Computed values

| Formula | Functional | Result |
|---|---|---|
| Ga-doped Ge with a doping level of 10^19.63 cm⁻³ and a growth temperature of 900 °C | VASP (PBEsol with hybrid band edges) | log10 of the hole concentration in cm⁻³ 19.63; acceptor transition level relative to the VBM 0.00817 eV; chemical-potential supersaturation -0.656 eV |
| MoSe2:Nb (N_Nb = 10^19.3 cm⁻³, T_growth = 800 °C, anion share = 1) | VASP (PBEsol) | log10 of the hole concentration in cm⁻³ 18.85; acceptor transition level relative to the VBM 0.0840 eV; log10 of the solubility limit in cm⁻³ 20.58; chemical-potential supersaturation -0.596 eV |